First-principles data

## GaIn2Pt5 (Pbam, No. 55)
PET-OMat-S (machine-learned potential) results
V/N: 16.7 Å³ per atom

## WMoTa2N2 (P4mm, No. 99)
PET-OMat-S (machine-learned potential) results
V/N: 12.6 Å³ per atom

## trizinc divanadate (R-3m, No. 166)
HSE06 hybrid DFT results
V/N: 11.1 Å³ per atom

## NiCu3Te4 (P-43m, No. 215)
MACE-MPA-0 (machine-learned potential) results
V/N: 25.5 Å³ per atom

## WMo2S4Te2 (Cm)
HSE06+D3 results
V/N: 20.2 Å³ per atom

## InAl3P3As (Cm)
DFT (PBEsol) results
V/N: 22.2 Å³ per atom

## Ga13C2 (R-3m)
r2SCAN meta-GGA results
V/N: 19.4 Å³ per atom

## ZrFeSb (P63mc)
r2SCAN+rVV10 results
V/N: 18.6 Å³ per atom

## AgMgCl3 (R-3, No. 148)
DFT (PBEsol) results
V/N: 21.6 Å³ per atom

## Mo3Ti5 (Pmm2, No. 25)
SG4 results
V/N: 15.9 Å³ per atom

## Rb4ZrTiSb4 (I222)
PET-OMat-S (machine-learned potential) results
V/N: 43.2 Å³ per atom

## MoSc2O6 (P4_2/mnm, No. 136)
r2SCAN meta-GGA results
V/N: 11.7 Å³ per atom